compound; space group; case; theory; remark; result
pyrite-type ruthenium disulphide; Pa-3, #205; N_S; r²SCAN with HSE06 band edges; -; "no. of unpaired e⁻ (charge +1) 0.00; no. of unpaired e⁻ (charge 0) 1; no. of unpaired e⁻ (charge -1) 0.00"
CaMg(AsO4)F; C2/c; Mn on Mg's site; r²SCAN with HSE06 band edges; -; "no. of unpaired e⁻ (charge +2) 3; no. of unpaired e⁻ (charge +1) 4; no. of unpaired e⁻ (charge 0) 5"
tetragonal Ti2Ni2GaSb; I-42d, #122; V_Ga; r²SCAN with HSE06 band edges; further charges may be stable; "no. of unpaired e⁻ (charge +3) 0.00; no. of unpaired e⁻ (charge +2) 1; no. of unpaired e⁻ (charge +1) 2"
α-antimony(III) telluride; -; Cr_i; r²SCAN+rVV10 with HSE06 band edges; further charges may be stable; no. of unpaired e⁻ (charge +1) 5
cubic Ca3AsCl3; Pm-3m, #221; S_Cl; r²SCAN+rVV10 with HSE06 band edges; further charges may be stable; "no. of unpaired e⁻ (charge 0) 1; no. of unpaired e⁻ (charge -1) 0.00"
triclinic PtSi3P2; P1, #1; V_Si, 1a site at (0.2, 0.74, 0.84); r²SCAN with HSE06 band edges; further charges may be stable; "no. of unpaired e⁻ (charge +2) 0.00; no. of unpaired e⁻ (charge 0) 0.00; no. of unpaired e⁻ (charge -1) 1; no. of unpaired e⁻ (charge -2) 0.00"
orthorhombic RbCdCl3 (rubidium cadmium chloride); Pnma, #62; Rb_Cd; r²SCAN+rVV10 with HSE06 band edges; further charges may be stable; "no. of unpaired e⁻ (charge 0) 1; no. of unpaired e⁻ (charge -1) 0.00"
2H-tungsten diselenide; -; Na_W; r²SCAN+rVV10 with HSE06 band edges; -; no. of unpaired e⁻ (charge 0) 1
tetragonal Ga2TeSe4; I4/m, #87; O_Se; r²SCAN+rVV10 with HSE06 band edges; further charges may be stable; "no. of unpaired e⁻ (charge +1) 1; no. of unpaired e⁻ (charge 0) 0.00; no. of unpaired e⁻ (charge -2) 0.00"
monoclinic Ca4GeN4; P2_1/c, #14; Ge_Ca, Wyck. 4e, frac. coords [0.42, 0.24, 0.46]; r²SCAN with HSE06 band edges; -; "no. of unpaired e⁻ (charge +2) 0.00; no. of unpaired e⁻ (charge +1) 1; no. of unpaired e⁻ (charge 0) 0.00"
3R-molybdenum diselenide; -; V_Mo; r²SCAN+rVV10 with HSE06 band edges; -; no. of unpaired e⁻ (charge -1) 1
monoclinic Al4SnSe7; Pc, #7; Fe_Al, 2a site at (0.5, 0.07, 0.0); r²SCAN+rVV10 with HSE06 band edges; further charges may be stable; "no. of unpaired e⁻ (charge 0) 5; no. of unpaired e⁻ (charge -1) 4; no. of unpaired e⁻ (charge -2) 3"
orthorhombic La3InO6; Cmc2_1, #36; N_O, 4a site at (0, 0.47, 0.73); r²SCAN with HSE06 band edges; further charges may be stable; "no. of unpaired e⁻ (charge +3) 2; no. of unpaired e⁻ (charge +2) 1; no. of unpaired e⁻ (charge +1) 0.00; no. of unpaired e⁻ (charge 0) 1; no. of unpaired e⁻ (charge -1) 0.00"
monoclinic hafnia; -; O_i; r²SCAN with HSE06 band edges; -; "no. of unpaired e⁻ (charge +2) 0.00; no. of unpaired e⁻ (charge +1) 1; no. of unpaired e⁻ (charge 0) 0.00; no. of unpaired e⁻ (charge -2) 0.00"
monoclinic Sn3O4 (tritin tetroxide); P2_1/c, #14; Cl_O, Wyck. 4e, frac. coords [0.23, 0.68, 0.5]; r²SCAN+rVV10 with HSE06 band edges; -; "no. of unpaired e⁻ (charge +1) 0.00; no. of unpaired e⁻ (charge 0) 1; no. of unpaired e⁻ (charge -1) 0.00"
rhombohedral Sr3InRhO6; R-3c, #167; N_O; r²SCAN with HSE06 band edges; -; "no. of unpaired e⁻ (charge 0) 1; no. of unpaired e⁻ (charge -1) 0.00"